Computed values

Ni7Ge [P-6m2], (0001)-plane biaxial strain: +2.4% by PBEsol → unit-cell edge length a 5.057 Å, unit-cell parameter c 3.969 Å, ρ_calc 9.133 g/cm^3, mean nearest-neighbour distance 2.461 Å, smallest first-neighbour distance of germanium 2.477 Å, longest Ge bond length in the first coordination shell 2.529 Å
LaLuAl2O6 [P4/mmm], at a pressure of 3 GPa by HSE06 → unit-cell edge length a 3.702 Å, unit-cell parameter c 7.398 Å, ρ_calc 7.595 g/cm^3, mean nearest-neighbour distance 1.991 Å, smallest first-neighbour distance of lutetium 2.574 Å, longest Lu bond length in the first coordination shell 2.618 Å